First-principles data

When the conversion of adsorbed CH3C(CH2)C(C)CH2 and adsorbed oxygen into adsorbed CH2C(C)C(CH2)CH2 and adsorbed OH on Ru(10-15) is calculated with harmonic transition-state theory on optB88-vdW//rev-vdW-DF2 (remark: the same calculation in rev-vdW-DF2 missed its lab check on barriers; the barrier may be too low, as DFT didn't follow the whole path), the log10 of the forward rate constant in s⁻¹ (200 °C, per site at unit coverages) is -4.0, the log10 of the forward rate constant in s⁻¹ (300 °C, per site at unit coverages) is -1.1, the log10 of the forward rate constant in s⁻¹ (400 °C, per site at unit coverages) is 1.0 and the log10 of the backward rate constant in s⁻¹ (300 °C, per site at unit coverages) is 2.3.
We ran harmonic transition-state theory on RPBE//rev-vdW-DF2 on the reaction CH3CH(CH2)CH3* → CH3C(CH2)CH3* + H* on Al-terminated Al3Ti(110) and found that its log10 of the forward rate constant in s⁻¹ (200 °C) is 3.0, its log10 of the forward rate constant in s⁻¹ (300 °C) is 4.8, its log10 of the forward rate constant in s⁻¹ (400 °C) is 6.0 and its log10 of the backward rate constant in s⁻¹ (300 °C, per site at unit coverages) is 7.4.
We ran harmonic transition-state theory on RPBE//rev-vdW-DF2 on CH3C(CH)OH(a) → CH3C(CH)O(a) + H(a) on the Mo(110) facet and found that its log10 of the forward rate constant in s⁻¹ (200 °C) is 9.7, its log10 of the forward rate constant in s⁻¹ (300 °C) is 10.3, its log10 of the forward rate constant in s⁻¹ (400 °C) is 10.8 and its log10 of the backward rate constant in s⁻¹ (300 °C, per site at unit coverages) is 1.0.
We ran harmonic transition-state theory on rev-vdW-DF2 on BF* → B* + F* on Rh(111) (remark: this method missed its lab check on barriers) and found that its log10 of the forward rate constant in s⁻¹ (200 °C) is -14.3, its log10 of the forward rate constant in s⁻¹ (300 °C) is -9.6, its log10 of the forward rate constant in s⁻¹ (400 °C) is -6.2 and its log10 of the backward rate constant in s⁻¹ (300 °C, per site at unit coverages) is 7.9.
When the reaction MoH(NH2)Cp2* + H* → Mo(NH2)Cp2* + H2* on Mo/N-terminated β-Mo2N(001) is calculated with harmonic transition-state theory on rev-vdW-DF2 (remark: this method missed its lab check on barriers; further bonds break past the saddle), the log10 of the forward rate constant in s⁻¹ (200 °C, per site at unit coverages) is -0.3, the log10 of the forward rate constant in s⁻¹ (300 °C, per site at unit coverages) is 2.2, the log10 of the forward rate constant in s⁻¹ (400 °C, per site at unit coverages) is 4.0 and the log10 of the backward rate constant in s⁻¹ (300 °C, per site at unit coverages) is 7.2.
When CO2* → CO* + O* on Al/Sc-terminated Al3Sc(111) is calculated with harmonic transition-state theory on r2SCAN+rVV10//rev-vdW-DF2 (remark: the same calculation in rev-vdW-DF2 missed its lab check on barriers), the log10 of the forward rate constant in s⁻¹ (200 °C) is 10.3, the log10 of the forward rate constant in s⁻¹ (300 °C) is 11.0, the log10 of the forward rate constant in s⁻¹ (400 °C) is 11.5, the log10 of the backward rate constant in s⁻¹ (300 °C, per site at unit coverages) is -2.7 and the log10 of the reaction probability per collision from the gas (300 °C) is 0.0.
When *BBB → *B2 + *B on CoSi2(111) (Si-terminated) is calculated with harmonic transition-state theory on RPBE//rev-vdW-DF2 (remark: a pose that displaces a surface atom is lower; the saddle has no imaginary mode on a rigid slab; the surface itself rearranges; a lower path, on which other bonds change too, may exist), the log10 of the forward rate constant in s⁻¹ (200 °C) is 3.4, the log10 of the forward rate constant in s⁻¹ (300 °C) is 5.0 and the log10 of the forward rate constant in s⁻¹ (400 °C) is 6.1.
When the reaction Al(EtCp)Cl2* → AlCl2* + (EtCp)* on Al/Ir-terminated IrAl(110) is calculated with harmonic transition-state theory on optB88-vdW//rev-vdW-DF2 (remark: the same calculation in rev-vdW-DF2 missed its lab check on barriers), the log10 of the forward rate constant in s⁻¹ (200 °C) is 8.0, the log10 of the forward rate constant in s⁻¹ (300 °C) is 9.1, the log10 of the forward rate constant in s⁻¹ (400 °C) is 9.8, the log10 of the backward rate constant in s⁻¹ (300 °C, per site at unit coverages) is 6.8 and the log10 of the reaction probability per collision from the gas (300 °C) is 0.0.